Simulation summary

clean Ir(111), W atom (bonded to 5 Cl, and to 3 Ir of the surface) of intact adsorbed WCl5, surface coverage 0.98 nm⁻² by r2SCAN+rVV10 => shortest W–Cl bond length 2.32 Å, distance from W to its farthest bonded Cl neighbor 2.55 Å, smallest r(W–Ir) to a substrate atom 2.48 Å, d_max(W–Ir) to the surface 2.80 Å, Δz above the uppermost heavy atom of the adsorbate-free surface 2.2 Å